Computed values

formula	space group	case	method	result
Ca2P2Se6	P2_1/c	-	DFT-HSE06	calculated band gap 3.19 eV
K3V3O8	P-3m1	(01-12) surface	r2SCAN+U+rVV10	γ_surf 0.64 J m-2
(11-1)-oriented C2H4O2SeS surface	Pc	-	r2SCAN+rVV10	γ_surf 0.27 J m-2
Sr16Y7Bi8GeO48	P1	-	r2SCANh	cell volume per atom 14.6 Å³ per atom